fivefold-coordinated site on ScF3(100), top Sc atom (originally bonded to 5 F) carrying 1 N2H4, 1.62 nm^2 surface supercell / r²SCAN+rVV10 (remark: includes a rearrangement of the surface) / q_Bader(Sc) 2.22 e / total Bader charge on the ligands 0.21 e / Δz(Sc), outward positive 0.06 Å / minimum Sc-surface bond length 2.02 Å / remaining surface coordination of the Sc atom, ligands excluded 5